{"formula": "Nb8Rh23Ir", "sg": "P4/mmm, no. 123", "xc": "DFT (r2SCAN)", "shear elastic modulus [GPa]": 162, "E-modulus [GPa]": 407}
{"formula": "Sn2GeO6", "sg": "P4_2/mnm, no. 136", "xc": "r2SCAN+rVV10", "shear elastic modulus [GPa]": 111, "E-modulus [GPa]": 285}
{"formula": "Rb4CuSi2O7", "sg": "P-1", "xc": "DFT (r2SCAN)", "shear elastic modulus [GPa]": 17, "E-modulus [GPa]": 44}
{"formula": "EuTl3", "sg": "P6_3/mmc, no. 194", "xc": "r2SCAN+rVV10", "shear elastic modulus [GPa]": 9, "E-modulus [GPa]": 25}
{"formula": "Hf2SnN MAX phase", "sg": "P6_3/mmc, no. 194", "xc": "DFT (r2SCAN)", "shear elastic modulus [GPa]": 84, "E-modulus [GPa]": 216}
{"formula": "Cu16Zn8Sn7RuSe24S8", "sg": "P1, no. 1", "xc": "DFT (r2SCAN)", "shear elastic modulus [GPa]": 29, "E-modulus [GPa]": 75}
{"formula": "K2CoO2", "sg": "P21/c", "xc": "r2SCAN+U", "shear elastic modulus [GPa]": 14, "E-modulus [GPa]": 36}
{"formula": "Li4Mn3Cl10", "sg": "Cm, no. 8", "xc": "r2SCAN+U+rVV10", "shear elastic modulus [GPa]": 13, "E-modulus [GPa]": 35}
{"formula": "Hf3N", "sg": "R-3c", "xc": "DFT (r2SCAN)", "shear elastic modulus [GPa]": 88, "E-modulus [GPa]": 222}
{"formula": "YMnSi", "sg": "P4/nmm, no. 129", "xc": "DFT (PBEsol)", "shear elastic modulus [GPa]": 53, "E-modulus [GPa]": 133}
{"formula": "Cd3As2", "sg": "Ia-3, no. 206", "xc": "r2SCAN+rVV10", "shear elastic modulus [GPa]": 20, "E-modulus [GPa]": 55, "observed": "Cd3As2 (I41/acd): Young's modulus = 49 GPa (polycrystal, ultrasonic wave velocities)"}
{"formula": "tohdite (Al5O7(OH))", "xc": "DFT (r2SCAN)", "shear elastic modulus [GPa]": 124, "E-modulus [GPa]": 312}